First-principles data

Within r2SCAN, α-iodic acid is found to have a r2SCAN gap without the coupling of 3.60 eV. Within r2SCAN, tetragonal MnRh₅In₄ in P4/mmm is found to have an absorption of a small sphere in water (400 to 700 nm) of 19 μm²/μm³ and an absorption of a small sphere in water (700 to 1350 nm) of 5.7 μm²/μm³. monoclinic Pt₄InB in C2/c was studied in r2SCAN, where its interband ε2 (3 eV) equals 10 and its interband ε2 (5 eV) equals 9.0. Within r2SCAN+rVV10, triclinic C₁₁H₁₂OS₂ in P-1 is found to have a nearest neighbours (C–H) of 1.08 Å, a nearest neighbours (C–O) of 1.22 Å, a nearest neighbours (C–C) of 1.39 Å and a nearest neighbours (C–S) of 1.82 Å.